First-principles data

Compound & Space group & Case & Functional & Remark & Result \\
\hline
4H-SiC & P63mc, no. 186 & aluminum-for-carbon substitution, C_k site, net magnetic moment 1 μB when the charge is +4 and 2 μB when it is +3 & DD-r2SCAN & it has rearranged away from the named sites; the spin is unsure; one vibration describes it poorly; such barriers missed their lab check, and real ones can be far lower & non-radiative electron-capture barrier by Marcus theory, starting from charge state +4 1.15 eV; classical hole-capture energy barrier from the crossing of the configuration-coordinate curves, initial charge +3 0.17 eV; hole capture barrier from Marcus theory (initial charge state +3) 0.06 eV \\
alpha-quartz SiO2 & P3221, no. 154 & pair made of a zirconium-for-silicon substitution and interstitial oxygen, μ_tot(q = +1) = 1 μB, μ_tot(q = 0) = 0 μB & HISS & it has rearranged away from the named sites; one vibration describes it poorly; such barriers missed their lab check, and real ones can be far lower & non-radiative electron-capture barrier by Marcus theory, starting from charge state +1 1.62 eV; classical hole-capture energy barrier from the crossing of the configuration-coordinate curves, initial charge 0 0.01 eV; hole capture barrier from Marcus theory (initial charge state 0) 0.01 eV \\
beta-Ga2O3 & C2/m & vacancy of Ga next to interstitial H, on the Ga site with 4 O neighbours at a mean 1.84 Å, net spin 2 μB at charge 0 and 1 μB at charge -1, in a metastable form at charge 0 & DD-r2SCAN & one charge is never the lowest (negative U); the spin is unsure; the carrier changes its orbital on the way; such barriers missed their lab check, and real ones can be far lower & non-radiative electron-capture barrier by Marcus theory, starting from charge state 0 0.98 eV \\
wurtzite GaN & - & pair made of a beryllium-for-gallium substitution and a gallium vacancy defect, μ_tot(q = -2) = 2 μB, μ_tot(q = -3) = 1 μB & r2SCAN & the pair isn't bound at some charges; other motions may carry the capture; the carrier moves to other atoms on the way, and a lower barrier may exist; such barriers missed their lab check, and real ones can be far lower & hole capture barrier from Marcus theory (initial charge state -3) 0.98 eV \\
diamond cubic Si & Fd-3m, no. 227 & pair made of substitutional arsenic and interstitial silicon, μ_tot(q = 0) = 1 μB, μ_tot(q = -1) = 0 μB & r2SCAN & it has rearranged away from the named sites; other motions may carry the capture; one vibration describes it poorly; such barriers missed their lab check, and real ones can be far lower & non-radiative electron-capture barrier by Marcus theory, starting from charge state 0 0.05 eV; hole capture barrier from Marcus theory (initial charge state -1) 0.42 eV \\
tetragonal SrTiO3 & I4/mcm & Os on Ti's site, net spin 3 μB at charge +1 and 2 μB at charge 0 & HSE06 & the carrier changes its orbital on the way; depends on the cell's size; may include a distortion of the host itself; such barriers missed their lab check, and real ones can be far lower & non-radiative electron-capture barrier by Marcus theory, starting from charge state +1 0.00 eV; classical hole-capture energy barrier from the crossing of the configuration-coordinate curves, initial charge 0 0.94 eV; hole capture barrier from Marcus theory (initial charge state 0) 0.93 eV \\
C-type Y2O3 & - & nitrogen-for-oxygen substitution, μ_tot(q = +3) = 2 μB, μ_tot(q = +2) = 1 μB & r2SCAN & it has rearranged away from the named sites; one charge is never the lowest (negative U); the host also self-traps holes; from an extrapolated curve; such barriers missed their lab check, and real ones can be far lower & hole capture barrier from Marcus theory (initial charge state +2) 0.10 eV \\
monoclinic ZrO2 & - & arsenic-for-oxygen substitution, on O bonded to 3 Zr at 2.09 Å on average, magnetization 0 μB per cell at charge +1 and 1 μB per cell at charge 0, not the lowest-energy form at charge +1 & HSE06 & it has rearranged away from the named sites; one charge is never the lowest (negative U); the carrier changes its orbital on the way; such barriers missed their lab check, and real ones can be far lower & non-radiative electron-capture barrier by Marcus theory, starting from charge state +1 0.00 eV \\
m-HfO2 & - & pair made of a sulfur-for-oxygen substitution and an oxygen vacancy defect, 3-fold Hf-coordinated O site (mean distance 2.08 Å) and 3-fold Hf-coordinated O site (mean distance 2.08 Å), total magnetic moment 0 μB for q = +2 and 1 μB for q = +1, metastable configuration for q = +1 & DD-r2SCAN & it has rearranged away from the named sites; such barriers missed their lab check, and real ones can be far lower & non-radiative electron-capture barrier by Marcus theory, starting from charge state +2 0.09 eV \\
hexagonal La2O3 & P-3m1 & F on O's site, on the O site with 6 La neighbours at a mean 2.73 Å, net spin 1 μB at charge 0 and 0 μB at charge -1, in a metastable form at charge -1 & r2SCAN & one charge would lose its carrier to a band; from an extrapolated curve; such barriers missed their lab check, and real ones can be far lower & non-radiative electron-capture barrier by Marcus theory, starting from charge state 0 0.14 eV \\
α-Al2O3 & R-3c & interstitial Al, net spin 1 μB at charge 0 and 0 μB at charge -1, in a metastable form at charge 0 & DD-r2SCAN & such barriers missed their lab check, and real ones can be far lower & non-radiative electron-capture barrier by Marcus theory, starting from charge state 0 0.01 eV \\
α-Ge & - & silicon-vacancy complex, net magnetization 0 μB (q = 0), 1 μB (q = -1), metastable geometry for q = -1 & HSE06 & the spin is unsure; the pair isn't bound at some charges; depends on the cell's size; such barriers missed their lab check, and real ones can be far lower & non-radiative electron-capture barrier by Marcus theory, starting from charge state 0 1.56 eV; hole capture barrier from Marcus theory (initial charge state -1) 0.17 eV \\
bixbyite In2O3 & - & tellurium-for-oxygen substitution, net magnetization 0 μB (q = +6), 1 μB (q = +5), metastable geometry for q = +6 & HSE06 & it has rearranged away from the named sites; a lower state was found; one charge is never the lowest (negative U); an unsure charge correction; one vibration describes it poorly; the host also self-traps holes; from an extrapolated curve; such barriers missed their lab check, and real ones can be far lower & hole capture barrier from Marcus theory (initial charge state +5) 0.02 eV \\